Calculated properties

compound, case, theory, remark, result
CH3CH2OH* → CH3CH2O* + H* on Ir(111) precovered with 2.9 PF3/nm², 1.03 nm² cell, r2SCAN+rVV10//rev-vdW-DF2, the same calculation in rev-vdW-DF2 missed its lab check on clean surfaces' barriers, "Ea from the adsorbed reactant 0.73 eV; reverse activation energy relative to the separately adsorbed products 0.59 eV; ΔΔE_TS (covered − clean, each vs. gas phase) -0.06 eV"
the reaction SiH2I2* → SiHI2* + H* on Ni/Si-terminated NiSi(111) precovered with 6.9 Cl per nm², 1.16 nm² cell, RPBE//rev-vdW-DF2, "it may split as it lands; the reactant is unbound in this method, so this means little", Ea from the adsorbed reactant 1.69 eV